DFT results

Formula & Space group & Functional & Remark & Hole mass (harmonic mean over directions) [m_e] \\
\hline
Sc2In2GaN5 & No. 166 & r2SCAN+rVV10 & doubtful & 0.667 \\